magnesium boronitride (Mg₃BN₃) (space group #176) was studied in MVS, where its calculated band gap Eg equals 2.81 eV.
Within r2SCAN-L, Zn₂HfSc (space group #225) (remark: doubtful: it includes the strain energy of another functional's geometry) is found to have a ΔHf of -0.26 eV per atom.